{"formula": "schafarzikite-type ZnSb2O4", "case": "(110) facet", "xc": "HSE06, as a correction to r2SCAN", "E_vac − EC (HSE06) [eV]": 3.68, "ionization potential from the HSE06 hybrid functional [eV]": 7.30}
{"formula": "double perovskite Ba2InTaO6", "case": "(100) facet", "xc": "HSE06, as a correction to r2SCAN", "remark": "from the mean of two faces 2.0 eV apart", "E_vac − EC (HSE06) [eV]": -0.06, "IP (HSE06, most stable facet) [eV]": 5.89}
{"formula": "BaCa2Si3O9", "sg": "P-1", "case": "(001) facet", "xc": "HSE06, as a correction to r2SCAN", "E_vac − EC (HSE06) [eV]": 0.14, "IP (HSE06, most stable facet) [eV]": 6.64}
{"formula": "NiAsO3", "sg": "P1", "case": "(2-12) facet", "xc": "HSE06, as a correction to r2SCAN+U", "remark": "from the mean of two faces 1.0 eV apart", "E_vac − EC (HSE06) [eV]": 3.39, "ionization potential from the HSE06 hybrid functional [eV]": 7.56}
{"formula": "LiInSi2O6 pyroxene", "case": "(110) facet", "xc": "HSE06, as a correction to r2SCAN", "E_vac − EC (HSE06) [eV]": 2.98, "IP (HSE06, most stable facet) [eV]": 8.66}
{"formula": "two-layer pseudowollastonite (CaSiO3)", "case": "(10-1) facet", "xc": "HSE06, as a correction to r2SCAN", "E_vac − EC (HSE06) [eV]": 1.99, "ionization potential from the HSE06 hybrid functional [eV]": 8.54}
{"formula": "Sc2SnO5", "sg": "C2/c", "case": "(310) surface", "xc": "HSE06, as a correction to r2SCAN", "remark": "about 0.5 eV less on a face of like energy", "E_vac − EC (HSE06) [eV]": 2.37, "ionization potential from the HSE06 hybrid functional [eV]": 7.49}
{"formula": "Ba2SeO5", "sg": "I4mm", "case": "(100) surface", "xc": "HSE06, as a correction to r2SCAN", "remark": "a learned potential puts a cut that couldn't be used 0.15 J/m² lower", "E_vac − EC (HSE06) [eV]": 2.75, "IP (HSE06, most stable facet) [eV]": 6.74}
{"formula": "beta-NaAlO2", "case": "(100) facet", "xc": "HSE06, as a correction to r2SCAN", "remark": "about 0.5 eV less on a face of like energy", "E_vac − EC (HSE06) [eV]": 1.47, "IP (HSE06, most stable facet) [eV]": 7.15}
{"formula": "Ca3MoO6", "sg": "R-3", "case": "(11-20) facet", "xc": "HSE06, as a correction to r2SCAN", "remark": "from the mean of two faces 0.7 eV apart", "E_vac − EC (HSE06) [eV]": 2.14, "ionization potential from the HSE06 hybrid functional [eV]": 6.16}
{"formula": "Ca2Ge7O16", "sg": "P-4b2", "case": "(201) facet", "xc": "HSE06, as a correction to r2SCAN", "remark": "about 1.2 eV more on a face of like energy", "E_vac − EC (HSE06) [eV]": 3.12, "ionization potential from the HSE06 hybrid functional [eV]": 8.18}
{"formula": "ordered CuAlSe0.5S1.5", "sg": "C2", "case": "(001) facet", "xc": "HSE06, as a correction to r2SCAN", "remark": "from the mean of two faces 0.4 eV apart", "E_vac − EC (HSE06) [eV]": 3.38, "IP (HSE06, most stable facet) [eV]": 6.24}